DFT results

We ran DFT (r2SCAN) on an AuGa$_{2}$/InP(110) Schottky contact and found that its interface energy is 0.64 J/m².
When a VCoSi/AlAs(001) Schottky contact is calculated with DFT (r2SCAN), the interface energy is 1.89 J/m².
We ran DFT (r2SCAN) on a V$_{2}$B$_{3}$/O-terminated diamond(110) Schottky contact and found that its interface energy is -0.69 J/m².
When a ReSi/InAs(110) Schottky contact is calculated with DFT (r2SCAN), the interface energy is 1.73 J/m².
When a GdSi/InAlAs$_{2}$(110) Schottky contact is calculated with DFT (r2SCAN), the interface energy is 0.06 J/m².
We ran DFT (r2SCAN) on Ti2Pd3 on InGaAs2(001) and found that its interface energy is 0.33 J/m².
When a PdGe/GaN(0001) Schottky contact is calculated with DFT (r2SCAN), the interface energy is 1.47 J/m².
When a Ti$_{5}$Si$_{3}$/Si(111) Schottky contact, with La segregation is calculated with DFT (r2SCAN), the interface energy is 0.82 J/m².
We ran DFT (r2SCAN) on a Mo$_{5}$Si$_{3}$/InAlAs$_{2}$(001) Schottky contact and found that its interface energy is 1.55 J/m².
When NbAl3 on InP(001) is calculated with DFT (r2SCAN), the interface energy is 0.98 J/m².
When a HfH$_{2}$/Ge(110) Schottky contact is calculated with DFT (r2SCAN), the interface energy is 1.02 J/m².
We ran DFT (r2SCAN) on a Ti$_{3}$Rh$_{5}$/6H-SiC(0001) Schottky contact and found that its interface energy is 1.45 J/m².
When a RuO$_{2}$/Si(110) Schottky contact is calculated with DFT (r2SCAN), the interface energy is -5.55 J/m².
When a Rh$_{2}$Si/N-terminated diamond(001) Schottky contact is calculated with DFT (r2SCAN), the interface energy is 3.59 J/m².
We ran DFT (r2SCAN) on a MoNi$_{3}$/AlAs(001) Schottky contact and found that its interface energy is 0.97 J/m².
We ran DFT (r2SCAN) on an Al/H-terminated diamond(110) Schottky contact and found that its interface energy is 0.17 J/m².